Simulation summary

monoclinic Ga3CsTe8Cl12 (space group Pm)
functional: HSE
theoretical min. direct gap: 1.35 eV
theoretical E_g (with SOC): 1.25 eV

rhombohedral Bi3LuO6 (space group R-3)
functional: HSE
theoretical min. direct gap: 3.68 eV
mass density: 8.68 g/cc
E_hull (compound itself excluded from the hull): 66 meV per atom

monoclinic Fe3CoCs3O8 (space group Cc)
functional: HSE
theoretical min. direct gap: 2.82 eV
mass density: 4.32 g/cc
E_hull (compound itself excluded from the hull): 10 meV per atom

triclinic K8SrCaW4ReO24As (space group P1)
functional: HSE
theoretical min. direct gap: 3.99 eV
mass density: 3.89 g/cc
E_hull (compound itself excluded from the hull): 22 meV per atom

rhombohedral Li2Si3S (space group R3m)
functional: r²SCAN
theoretical min. direct gap: 1.82 eV

In2IrO6 (space group P42/mnm)
functional: HSE
theoretical min. direct gap: 1.34 eV

orthorhombic Cu4GeO4 (space group Pcca)
functional: r²SCAN
theoretical min. direct gap: 0.52 eV

rhombohedral Mo2AlCuN4 (space group R-3m)
functional: HSE
theoretical min. direct gap: 2.00 eV